| compound | case | theory | remark | result |
|---|---|---|---|---|
| hydroxylated monoclinic HfO<sub>2</sub>(001), with 7.6 bridging OH per nm² | etch step *Hf + *OH + HF(g) + HF(g) → *Hf-F + HF(g) + H2O(g) (HF turning OH into H2O, with a second HF as the proton's relay), A = 1.06 nm² per surface cell | r2SCAN+rVV10 | - | zero-point correction to the co-adsorption energy of both molecules before reaction 0.15 eV; zero-point correction to the reaction energy (from the separated reactants to the separated products) 0.00 eV |
| amorphous Ta<sub>2</sub>O<sub>5</sub> with a surface OH density of 4.7 nm⁻² | etch step *Ta + *OH + HF(g) + NH3(g) → *Ta-F + H2O(g) + NH3(g) (HF turning OH into H2O, with NH3 as the proton's relay), at a site with one Ta that starts bonded to O at 1.88, O at 1.89, O at 1.90, O at 1.91 and O at 2.05 Å, 1.27 nm² cell | r2SCAN+rVV10 | one patch of a glass that a learned potential made; the surface is metastable, as it has a lower form | zero-point correction to the co-adsorption energy of both molecules before reaction 0.19 eV; zero-point correction to the reaction energy (from the separated reactants to the separated products) 0.04 eV |
| NH<sub>2</sub>/NH-terminated β-Si<sub>3</sub>N<sub>4</sub>(0001) (6.0 and 6.0 nm⁻², respectively) | etch step (*N)2(*NH)SiF + HF(g) + HF(g) → (*N)(*NH)SiF2 + *NH + HF(g) (HF breaking the Si-N back bond (to *N), with a second HF as the proton's relay), A = 1.50 nm² per surface cell | r2SCAN+rVV10 | a proton is already shared or passed in the adsorbed state | zero-point correction to the co-adsorption energy of both molecules before reaction 0.17 eV |
| fluorinated bixbyite In<sub>2</sub>O<sub>3</sub>(111) slab with a bridging F surface density of 3.4 nm⁻² | etch step *InF2 + *O + HF(g) + H2O(g) → *InF2-F + *O-H + H2O(g) (HF splitting its H-F bond over InF2 and O, with H2O as the proton's relay), 1.78 nm² slab model | r2SCAN+rVV10 | - | zero-point correction to the co-adsorption energy of both molecules before reaction 0.17 eV; zero-point correction to the reaction energy (from the separated reactants to the separated products) 0.11 eV |
| Ge(100)-(2×1), with one H on each dimer atom | etch step (*Ge)2Ge(OH)2 + H2O(g) + NH3(g) → (*Ge)Ge(OH)3 + *GeH + NH3(g) (H2O breaking the Ge-Ge back bond, with NH3 as the proton's relay; once the site has reacted with 1 H2O), 1.28 nm² cell | r2SCAN+rVV10 | - | zero-point correction to the co-adsorption energy of both molecules before reaction 0.19 eV; zero-point correction to the reaction energy (from the separated reactants to the separated products) -0.01 eV |